First-principles data

CsF2, (001) film, about 11 Å thick, with Cl for the outermost F / HSE06 / calculated VBM–CBM gap 0.00 eV
Cd3 Pb5 Se4 Sn2 Te6 [No. 5] / r2SCAN (remark: doubtful: the gap is so narrow that the bands may be inverted) / hole eff. mass (directional harmonic avg.) 0.123 m₀
ordered TiVGe0.5Si0.5 [No. 99], Ta_V defect, 1 in 8 / PET-OMat-S (machine-learned potential) / energy of substitution 0.45 eV
Ag1 Al2 Cu2 [No. 83] / LDA / volume per atom 13.3 A^3/atom
Bi8 Pd3 Pt1 [No. 148], (0001)-oriented surface, 3.9 Å film / HSE06 (remark: doubtful: it includes the strain energy of another functional's geometry) / surface energy 0.29 J/m2
Hf4 Mn1 [No. 87], Zr_Hf defect, 1 in 20 / LDA / DOS near EF (about ±0.4 eV) 1.074 states/eV per atom
rhombohedral BiAlO3, Pt_Al defect, 1 in 8 / LDA (remark: doubtful: it includes the strain energy of another functional's geometry) / energy of substitution 9.15 eV
Zr2Ag3 [I4/mmm], (110) surface, 7.1 Å film / HSE03 / DOS near EF (about ±0.2 eV) 0.754 states/eV per atom
Au2 Sn1 [No. 139], (1 0 1)-oriented surface, 6.8 Å film / LDA (remark: doubtful: it includes the strain energy of another functional's geometry) / surface energy 0.62 J/m2
As1 P1 Rh1 [No. 14], (1 1 0)-oriented surface, 8.0 Å film / PBEsol / electron work function 4.65 eV
Ba1 Ca3 Ir1 [No. 166], Sr_Ba defect, 1 in 7 / PBEsol / DOS near EF (about ±0.4 eV) 0.773 states/eV per atom
In1 Pd3 Ti2 [No. 164], Au_Pd defect (next to 1 In, 6 Pd and 7 Ti), 1 in 18 / HSE06 / DOS near EF (about ±0.4 eV) 0.599 states/eV per atom
Ag3 N1 O3 Se1 [No. 161], Co_Ag defect, 1 in 12 / r2SCAN+rVV10 (remark: doubtful: the moment doesn't fit the electron count, so bands are partly filled on this k-mesh) / net spin magnetisation per cell 2.917 Bohr magnetons / largest atomic spin magnetic moment 2.475 Bohr magnetons
Bi3 P1 Sn2 Zn2 [No. 5] / HSE06 (remark: doubtful) / calculated VBM–CBM gap 0.23 eV
As2 Ca1 O8 V1 [No. 12], (1 0 0)-oriented surface, 12.0 Å film / HSE06 / largest atomic spin magnetic moment 0.201 Bohr magnetons
Al1 Ca1 Pt1, (10-10) slab, about 12 Å thick (on the ordered crystal's own axes) / r2SCAN / electron work function 2.58 eV
As1 Ca1 H1 Mn1 [No. 129], (1 0 0)-oriented surface, 3.8 Å film / mBEEF (remark: doubtful: it includes the strain energy of another functional's geometry) / surface energy 0.83 J/m2
Be2Si2NAs3 [C2] / evGW@r2SCAN / median optical transition energy 5.460 eV
Co2 Se3 Ti1 [No. 11], atomically thin sheet, 1 layer / rVV10 / spin polarization around the Fermi energy -61.59 % / largest atomic spin magnetic moment 1.547 Bohr magnetons
As1 Cu1 O1 Pd1 [No. 129], (1 0 0)-oriented surface, 3.9 Å film / PBEsol / surface energy 0.66 J/m2
In2B2As3Sb [Cm] / PBEsol / volume per atom 21.0 A^3/atom
Ba1 Cs2 S4 Sn2 [No. 12], (0 1 0)-oriented surface, 6.2 Å film / LDA / electron affinity (EA) 2.79 eV
Al3 Ni2 Ru2 Ti1 [No. 8], Sc_Ti defect, 1 in 4 / r2SCAN / DOS near EF (about ±0.4 eV) 0.411 states/eV per atom
SrAuAs [I41md], (110) surface, 6.2 Å film / r2SCAN / surface energy 0.61 J/m2
Cu1 Fe1 Zr3 [No. 12], (1 0 0)-oriented surface, 3.9 Å film / HSE06 (remark: doubtful: it includes the strain energy of another functional's geometry) / surface energy 1.81 J/m2
orthorhombic potassium cyanide [No. 59], (0 0 1)-oriented surface, 21.1 Å film / PBEsol+D3(BJ) / ionization potential 6.37 eV
NaFeP [P4/nmm] / PET-OMat-S (machine-learned potential) / bulk modulus K 53 GPa
Nb2 Ta1 W3 [No. 123] / LDA / calculated VBM–CBM gap 0.00 eV
CaBi2S4, neutral Bi vacancy in a sheet, 28-atom cell / HSE06 (remark: doubtful) / electron affinity (EA) 5.04 eV
MoPt4 [I4/mmm], (110) surface, 7.7 Å film / r2SCAN+SOC / DOS near EF (about ±0.2 eV) 0.991 states/eV per atom
Chevrel-phase Mo3Se4, Ag_Mo defect, 1 in 12 / HSE06 / calculated HOMO-LUMO energy gap ΔEHL 0.000 eV
Pd7Ni5 [C2/m], (100) surface, 10.9 Å film / r2SCAN / DOS near EF (about ±0.2 eV) 0.807 states/eV per atom / spin polarization around the Fermi energy -55.63 % / largest atomic spin magnetic moment 1.131 Bohr magnetons